Computed values

| formula | space group | method | result |
|---|---|---|---|
| Sr₂ScRh₄As₃ | P4̄m2 | DFT-r2SCAN | unscreened plasma energy of free electrons 2.71 eV; least unscreened plasma energy over polarisations 2.64 eV; lowest plasmon 14.77 eV; sunlight absorbed by an opaque piece 51 %; daylight through a 10 nm film 34 %; width of hyperbolic range 0.00 eV |
| Ni5ZnB2 | Immm | DFT-r2SCAN | unscreened plasma energy of free electrons 4.19 eV; least unscreened plasma energy over polarisations 3.29 eV; lowest plasmon 9.42 eV; plasmonic quality −ε1/ε2 at 633 nm 0.35; sunlight absorbed by an opaque piece 38 %; daylight through a 10 nm film 29 % |
| Zr₃PdPt₂Zn₂In | Amm2 | DFT-r2SCAN | unscreened plasma energy of free electrons 3.44 eV; least unscreened plasma energy over polarisations 2.03 eV; lowest plasmon 13.50 eV; sunlight absorbed by an opaque piece 44 %; daylight through a 10 nm film 19 %; width of hyperbolic range 0.00 eV |
| Sr₃Pd₂Zn₄ | C2/m | DFT-r2SCAN | unscreened plasma energy of free electrons 4.64 eV; least unscreened plasma energy over polarisations 3.64 eV; lowest plasmon 6.57 eV; plasmonic quality −ε1/ε2 at 633 nm 1.0; sunlight absorbed by an opaque piece 32 %; daylight through a 10 nm film 44 % |
| HoCuPb | P6₃mc | DFT-r2SCAN | unscreened plasma energy of free electrons 2.09 eV; least unscreened plasma energy over polarisations 1.41 eV; lowest plasmon 13.41 eV; sunlight absorbed by an opaque piece 49 %; daylight through a 10 nm film 16 %; width of hyperbolic range 0.00 eV |
| CaRh₃Sn₂ | P6/mmm | DFT-r2SCAN | unscreened plasma energy of free electrons 4.91 eV; least unscreened plasma energy over polarisations 2.74 eV; lowest plasmon 14.16 eV; plasmonic quality −ε1/ε2 at 633 nm 0.72; sunlight absorbed by an opaque piece 39 %; daylight through a 10 nm film 37 % |
| CaNiZn11 | C2/m | DFT-r2SCAN | unscreened plasma energy of free electrons 5.44 eV; least unscreened plasma energy over polarisations 5.07 eV; lowest plasmon 12.06 eV; plasmonic quality −ε1/ε2 at 633 nm 0.33; sunlight absorbed by an opaque piece 27 %; daylight through a 10 nm film 17 % |
| Ni₆Zn₅Ge | Cmmm | DFT-r2SCAN | unscreened plasma energy of free electrons 5.80 eV; least unscreened plasma energy over polarisations 4.60 eV; lowest plasmon 14.05 eV; plasmonic quality −ε1/ε2 at 633 nm 0.43; sunlight absorbed by an opaque piece 38 %; daylight through a 10 nm film 38 % |
| Sc3RuPt2Ga3 | P-62m | DFT-r2SCAN | unscreened plasma energy of free electrons 3.24 eV; least unscreened plasma energy over polarisations 2.65 eV; lowest plasmon 14.51 eV; sunlight absorbed by an opaque piece 47 %; daylight through a 10 nm film 30 %; width of hyperbolic range 0.00 eV |
| Y₂Ga₅Al | I4/mmm | DFT-r2SCAN | unscreened plasma energy of free electrons 6.57 eV; lowest plasmon 14.32 eV; plasmonic quality −ε1/ε2 at 633 nm 0.33; sunlight absorbed by an opaque piece 30 %; daylight through a 10 nm film 12 %; width of hyperbolic range 0.00 eV |
| Zr₅CuBi₃ | P6₃/mcm | DFT-r2SCAN | unscreened plasma energy of free electrons 2.82 eV; least unscreened plasma energy over polarisations 2.11 eV; lowest plasmon 16.92 eV; sunlight absorbed by an opaque piece 47 %; daylight through a 10 nm film 26 %; width of hyperbolic range 0.00 eV |
| NbRh₃In₂ | P4/mmm | DFT-r2SCAN | unscreened plasma energy of free electrons 4.81 eV; least unscreened plasma energy over polarisations 4.50 eV; lowest plasmon 12.55 eV; plasmonic quality −ε1/ε2 at 633 nm 0.06; sunlight absorbed by an opaque piece 41 %; daylight through a 10 nm film 23 % |
| TaNiPtZn | F4̄3m | DFT-r2SCAN | unscreened plasma energy of free electrons 4.14 eV; lowest plasmon 15.81 eV; sunlight absorbed by an opaque piece 46 %; daylight through a 10 nm film 21 %; mean interband ε2 from 800 to 2500 nm 32 |
| zircon-type EuCrO₄ | - | DFT-r2SCAN | unscreened plasma energy of free electrons 0.95 eV; least unscreened plasma energy over polarisations 0.89 eV; lowest plasmon 7.96 eV; sunlight absorbed by an opaque piece 83 %; daylight through a 10 nm film 86 %; width of hyperbolic range 0.00 eV |
| Li2MgPd2ZnGa2 | P-4m2 | DFT-r2SCAN | unscreened plasma energy of free electrons 7.62 eV; least unscreened plasma energy over polarisations 7.14 eV; lowest plasmon 13.65 eV; plasmonic quality −ε1/ε2 at 633 nm 2.9; sunlight absorbed by an opaque piece 23 %; daylight through a 10 nm film 58 % |
| Sr8Pd3Ag2 | Cmmm | DFT-r2SCAN | unscreened plasma energy of free electrons 2.63 eV; least unscreened plasma energy over polarisations 2.45 eV; lowest plasmon 8.70 eV; plasmonic quality −ε1/ε2 at 633 nm 0.82; sunlight absorbed by an opaque piece 39 %; daylight through a 10 nm film 49 % |
| YbMg₂Cu₉ | P6₃/mmc | DFT-r2SCAN | unscreened plasma energy of free electrons 4.69 eV; least unscreened plasma energy over polarisations 3.77 eV; lowest plasmon 9.47 eV; plasmonic quality −ε1/ε2 at 633 nm 1.7; sunlight absorbed by an opaque piece 21 %; daylight through a 10 nm film 38 % |
| CaY₂P | R3̄m | r2SCAN+rVV10 | unscreened plasma energy of free electrons 2.33 eV; least unscreened plasma energy over polarisations 1.85 eV; lowest plasmon 6.26 eV; plasmonic quality −ε1/ε2 at 633 nm 0.32; sunlight absorbed by an opaque piece 55 %; daylight through a 10 nm film 60 % |
| Fe4Co | C2/m | DFT-r2SCAN | unscreened plasma energy of free electrons 6.27 eV; least unscreened plasma energy over polarisations 6.18 eV; lowest plasmon 7.05 eV; plasmonic quality −ε1/ε2 at 633 nm 0.20; sunlight absorbed by an opaque piece 38 %; daylight through a 10 nm film 25 % |
| MoRuRhPt | Pmmm | DFT-r2SCAN | unscreened plasma energy of free electrons 6.11 eV; least unscreened plasma energy over polarisations 6.04 eV; lowest plasmon 9.52 eV; plasmonic quality −ε1/ε2 at 633 nm 0.15; sunlight absorbed by an opaque piece 28 %; daylight through a 10 nm film 8 % |
| La₃Ir₂ | R3̄c | DFT-r2SCAN | unscreened plasma energy of free electrons 2.63 eV; least unscreened plasma energy over polarisations 2.49 eV; lowest plasmon 10.19 eV; sunlight absorbed by an opaque piece 50 %; daylight through a 10 nm film 28 %; width of hyperbolic range 0.00 eV |
| ScIrSn | P6₃/mmc | DFT-r2SCAN | unscreened plasma energy of free electrons 5.40 eV; least unscreened plasma energy over polarisations 4.81 eV; lowest plasmon 9.77 eV; sunlight absorbed by an opaque piece 46 %; daylight through a 10 nm film 26 %; width of hyperbolic range 0.00 eV |
| Ca2Ni2Rh3B4 | Fmmm | DFT-r2SCAN | unscreened plasma energy of free electrons 2.65 eV; least unscreened plasma energy over polarisations 2.09 eV; lowest plasmon 11.85 eV; plasmonic quality −ε1/ε2 at 633 nm 0.12; sunlight absorbed by an opaque piece 48 %; daylight through a 10 nm film 30 % |
| SrCaAg₂ | Pmma | DFT-r2SCAN | unscreened plasma energy of free electrons 4.23 eV; least unscreened plasma energy over polarisations 3.70 eV; lowest plasmon 7.94 eV; plasmonic quality −ε1/ε2 at 633 nm 0.92; sunlight absorbed by an opaque piece 32 %; daylight through a 10 nm film 45 % |